At the HSE06 hybrid DFT level, CdNiO2 (P3m1) (on the lattice of CdZnO2) shows a net moment of 0.5 μB per atom.

According to GGA-PBE, B1 ErAs has a net moment of 1.4 μB per atom.

According to GGA-PBE, Li2NbOsO6 (R-3) has a net moment of 0.2 μB per atom.

According to DFT-LDA, orthorhombic Mn3Ni2AgP3 (Amm2) (+1.6% isotropic strain within the (001) plane) has a net moment of 0.7 μB per atom.

At the WC level, cubic Rb2HgCrF6 (Fm-3m) shows a net moment of 0.2 μB per atom.

At the MS2 level, a sheet of FeBi2Se4 (+6% biaxial strain in its plane) shows a net moment of 0.6 μB per atom.

According to GGA-PBE, rhombohedral LiCo3Fe3Ge4 (R3m) (+0.5% isotropic strain within the (11-20) plane) has a net moment of 0.5 μB per atom.

According to GGA-PBEsol, NiO (R-3m) (+2% uniaxial strain along [11-20], other dimensions held) has a net moment of 0.0 μB per atom.